Compound & Theory & Remark & log10 of the rate constant of the forward reaction in s⁻¹ at 200 °C & log10 of the rate constant of the forward reaction in s⁻¹ at 300 °C & log10 of the rate constant of the forward reaction in s⁻¹ at 400 °C & Base-10 logarithm of the per-site reverse rate constant in s⁻¹ at 300 °C and unit coverages \\
\hline
the reaction CH3C(C)CO* → CH3CC* + CO* on Ru(0001) & harmonic transition-state theory on optB88-vdW//rev-vdW-DF2 & the same calculation in rev-vdW-DF2 missed its lab check on barriers & 5.6 & 7.0 & 8.1 & 0.4 \\